Simulation summary

| crystal | space group | case | functional | remark | isotropic ¹³C hyperfine coupling a [MHz] | axial ¹³C hyperfine coupling b (A∥ = a + 2b) [MHz] | net spin on the atom (in its Voronoi cell) [electrons] |
|---|---|---|---|---|---|---|---|
| 3C-SiC | F-43m | vacancy of C next to a vacancy of Si, 3C polytype, charge 0, spin 1, about C3v symmetry, nucleus: C with 3 Si at 1.83 Å, with the most spin, mean of 3 alike | PBEsol on HSE06 geometries | - | 57.3 | 19.9 | 0.473 |
| C | Fd-3m | B on C's site next to a vacancy of C, charge 0, spin 1/2, about Cs symmetry, nucleus: C with 4 C at 1.53 to 1.55 Å, 2.43 Å from the atom with the most spin, mean of 2 alike | PBEsol on HSE06 geometries | may be spin-contaminated | 21.2 | 3.66 | 0.028 |